Computed values

SiMe3(NHSiMe3) adsorbed on bare MgO(100), coverage 0.71 per nm², intact; r2SCAN+rVV10; shortest non-bonded adsorbate H to surface Mg distance 2.55 Å